When an O atom (bonded to 2 In and 1 Zn; to 3 In and 1 Zn without the defect; 1.89 Å from the defect) at interstitial H (charge +1; as a hydroxyl; nearest metals Zn at 2.5 Å, Zn at 2.5 Å, In at 2.6 Å, In at 2.8 Å and In at 3.1 Å) in amorphous InGaZnO4 is calculated with r²SCAN (remark: such values missed their lab check; a learned potential made the glass; includes a lasting rearrangement of the glass), the ¹⁷O NMR quadrupolar coupling parameter C_Q is 4.55 MHz and the η (EFG) is 0.58.
When an O atom (bonded to 2 In, 1 Ga and 1 Zn; 3.92 Å from the defect) at interstitial H (charge -1; as a hydroxyl; nearest metals In at 2.5 Å, In at 2.6 Å, In at 2.6 Å, In at 2.7 Å and Zn at 3.4 Å) in a-InGaZnO (In:Ga:Zn = 5:1:3) is calculated with HSE06 on r2SCAN geometries (remark: such values missed their lab check; a learned potential made the glass; it may ionize in a larger cell; metals trap two of the electrons, and in HSE06 such forms are almost never as stable as charge +1; includes a lasting rearrangement of the glass; the sign means little, as η is near 1), the ¹⁷O NMR quadrupolar coupling parameter C_Q is 1.33 MHz.
We ran LAK on r2SCAN geometries on an O atom (neighbours Zn at 1.99 Å (which has 4 O), Zn at 2.00 Å (4 O), Zn at 2.02 Å (3 O), Zn at 2.03 Å (3 O); 1.81 Å from the defect) at an O vacancy holding two H (charge 0; as two H on metals; the missing O was bonded to 4 Zn; nearest metals Zn at 1.9 Å, Zn at 2.0 Å, Zn at 2.1 Å, Zn at 2.1 Å and Zn at 3.7 Å) in a-InGaZnO (In:Ga:Zn = 1:1:4) (remark: such values missed their lab check; a learned potential made the glass; includes a lasting rearrangement of the glass) and found that its ¹⁷O NMR quadrupolar coupling parameter C_Q is -2.31 MHz and its η (EFG) is 0.07.
We ran LAK on r2SCAN geometries on an O atom (bonded to 3 Ga; 2.69 Å from the defect) at interstitial H (charge -1; as H on metal; nearest metals Ga at 1.5 Å, Ga at 2.9 Å, Ga at 2.9 Å, Ga at 3.0 Å and Ga at 3.3 Å) in amorphous form of Ga2O3 (remark: such values missed their lab check; a learned potential made the glass; usually not the lowest form at this charge) and found that its ¹⁷O NMR quadrupolar coupling parameter C_Q is 6.00 MHz.
When an O atom (bonded to 2 In and 1 Ga; 3.18 Å from the defect) at interstitial H (charge +1; as a hydroxyl; nearest metals In at 2.7 Å, Ga at 2.7 Å, In at 2.8 Å, In at 2.8 Å and Ga at 3.2 Å) in a-InGaZnO (In:Ga:Zn = 4:2:3) is calculated with HSE06 on r2SCAN geometries (remark: such values missed their lab check; a learned potential made the glass; the sign means little, as η is near 1), the ¹⁷O NMR quadrupolar coupling parameter C_Q is 3.35 MHz.
When an O atom (bonded to 4 Zn; 2.72 Å from the defect) at interstitial H (charge -1; as H on metal; nearest metals Zn at 1.7 Å, Zn at 1.7 Å, Zn at 1.8 Å, Zn at 2.8 Å and In at 3.2 Å) in amorphous InZnO_x (In/Zn = 1/2) is calculated with LAK on r2SCAN geometries (remark: such values missed their lab check; a learned potential made the glass; it may ionize in a larger cell; usually not the lowest form at this charge), the ¹⁷O NMR quadrupolar coupling parameter C_Q is 1.84 MHz.
When an O atom (bonded to 1 In and 2 Ga; to 2 In and 2 Ga without the defect; 2.34 Å from the defect) at an O vacancy holding two H (charge +2; as one H on metal and a hydroxyl; the missing O was bonded to 1 In and 2 Ga; nearest metals Ga at 1.6 Å, In at 2.1 Å, Ga at 2.7 Å, Ga at 3.0 Å and In at 3.2 Å) in amorphous InGaO_x (In/Ga = 1/1) is calculated with LAK on r2SCAN geometries (remark: such values missed their lab check; a learned potential made the glass), the ¹⁷O NMR quadrupolar coupling parameter C_Q is 3.80 MHz.
We ran r2SCAN with semicore states on an O atom (bonded to 1 Ga and 3 Zn at 1.90 to 2.08 Å) in a-InGaZnO (In:Ga:Zn = 2:1:2) (no defects, quench #1) (remark: such values missed their lab check; a learned potential made the glass) and found that its ¹⁷O NMR quadrupolar coupling parameter C_Q is -2.52 MHz.
When an O atom (bonded to 1 In, 2 Ga and 1 Zn at 1.87 to 2.39 Å) in a-InGaZnO (In:Ga:Zn = 2:2:1) (no defects, quench #6) is calculated with r2SCAN with semicore states (remark: such values missed their lab check; a learned potential made the glass), the ¹⁷O NMR quadrupolar coupling parameter C_Q is 3.77 MHz.
When an O atom (bonded to 3 In and 1 Ga; 2.61 Å from the defect) at an O vacancy holding one H (charge +1; as H on metal; the missing O was bonded to 1 In and 2 Ga; nearest metals Ga at 2.1 Å, In at 2.3 Å, Ga at 2.7 Å, Ga at 3.3 Å and In at 3.5 Å) in amorphous In-Ga oxide (In:Ga = 3:1) is calculated with LAK on r2SCAN geometries (remark: such values missed their lab check; a learned potential made the glass), the ¹⁷O NMR quadrupolar coupling parameter C_Q is 2.93 MHz.
We ran r²SCAN on an O atom (bonded to 1 In and 3 Zn; to 4 Zn without the defect; 3.83 Å from the defect) at an O vacancy holding two H (charge +2; as one H on metal and a hydroxyl; the missing O was bonded to 1 Ga and 3 Zn; nearest metals Ga at 1.8 Å, Zn at 2.1 Å, Zn at 2.3 Å, Zn at 2.8 Å and Zn at 3.3 Å) in a-InGaZnO (In:Ga:Zn = 1:3:6) (remark: such values missed their lab check; a learned potential made the glass; the structure isn't a minimum in HSE06; the sign means little, as η is near 1) and found that its ¹⁷O NMR quadrupolar coupling parameter C_Q is 2.13 MHz and its η (EFG) is 1.
We ran HSE06 on r2SCAN geometries on an O atom (bonded to 1 Ga and 3 Zn; 3.73 Å from the defect) at interstitial H (charge -1; as H on metal; nearest metals Zn at 1.7 Å, Zn at 1.8 Å, Ga at 2.5 Å, Zn at 3.1 Å and Ga at 3.3 Å) in amorphous GaZnO_x (Ga/Zn = 1/1) (remark: such values missed their lab check; a learned potential made the glass; usually not the lowest form at this charge) and found that its ¹⁷O NMR quadrupolar coupling parameter C_Q is 2.84 MHz.